Simulation summary

With transition-state theory on rev-vdW-DF2//r²SCAN+rVV10, we obtain for MoO2Br2 adsorbed on a full inhibitor layer of butanethiol (bound by BuSH → C4H9S* + ½ H2; 6.1 per nm²), less one molecule per cell, on bare W(110) slab (1.48 nm² periodic slab, gas held at 10 Pa) (remark: not checked against measurements; it binds more strongly between the inhibitors; the adsorbed precursor is ionized, so this holds only at about one per cell; the reference layer relaxed to a lower form; with estimated vibrations) a lg θ_eq for molecular adsorption at 400 °C, with no reactions considered of -7.4.
Calculations on bis(cyclopentadienyl)dimethylhafnium adsorbed on a full inhibitor layer of acetic acid (bound by AcOH → C2H3O2* + ½ H2; 6.7 per nm²) on bare Cu(111) slab (1.48 nm² periodic slab, gas held at 10 Pa) with transition-state theory on rev-vdW-DF2//r²SCAN+rVV10 (remark: not checked against measurements; with estimated vibrations) yield a lg θ_eq for molecular adsorption at 250 °C, with no reactions considered of -11.1.
With transition-state theory on ωB97M-V//r²SCAN+rVV10, we obtain for tris(cyclopentadienyl)lanthanum adsorbed on amorphous HfO2 film surface with an areal OH density of 6.7/nm² (1.19 nm² periodic slab, gas held at 10 Pa) (remark: not checked against measurements; one patch of a glass that a learned potential made) a lg θ_eq for molecular adsorption at 250 °C, with no reactions considered of 0.0.
Calculations on H2 adsorbed on a full inhibitor layer of HCOOH (bound by HCOOH → CHO2* + ½ H2; 5.6 per nm²) on bare TiN(100) (1.78 nm² cell, gas at 10 Pa) with transition-state theory on rev-vdW-DF2//r²SCAN+rVV10 (remark: r2SCAN+rVV10 missed its lab check on layers' densities and losses) yield a lg θ_eq for molecular adsorption at 250 °C, with no reactions considered of -7.6.
Calculations on methoxo(methyl)bis(methylcyclopentadienyl)hafnium adsorbed on a-SiO2 (F coverage: 4.1 nm⁻²) (1.45 nm² periodic slab, gas held at 10 Pa) with transition-state theory on ωB97M-V//r²SCAN+rVV10 (remark: not checked against measurements; one patch of a glass that a learned potential made; the adsorbed molecule has a nearly broken bond; the slab has a lower form) yield a lg θ_eq for molecular adsorption at 250 °C, with no reactions considered of -8.7.
With transition-state theory on rev-vdW-DF2//r²SCAN+rVV10, we obtain for H2O adsorbed on a full inhibitor layer of 1-octanethiol (bound by OctSH → C8H17S* + ½ H2; 5.7 per nm²) on bare Ru(0001) slab (1.57 nm² periodic slab, gas held at 10 Pa) (remark: r2SCAN+rVV10 missed its lab check on layers' densities and losses) a lg θ_eq for molecular adsorption at 250 °C, with no reactions considered of -10.0.